crystal  case  method  remark  lowest-energy charge state with the Fermi level at the Al0.25Ga0.75N valence band edge [e]  q(EF = E_CBM), Al0.25Ga0.75N [e]
V_N near the Si3N4/Al0.25Ga0.75N interface on the polar faces of Al0.25Ga0.75N  depth 1.4 Å in Al0.25Ga0.75N from interface 1 between metal-polar (0001) Al0.25Ga0.75N and Si3N4  r²SCAN  one site in one model; shallow levels aren't counted  3  0.00
oxygen-vacancy–nitrogen complex near the interface of Al2O3-capped Al0.25Ga0.75N(0001)  1.1 Å inside the a-Al2O3 layer, measured from interface 2 with the N-face (000-1) of Al0.25Ga0.75N  TASK  one site in one model; shallow levels aren't counted  1  -1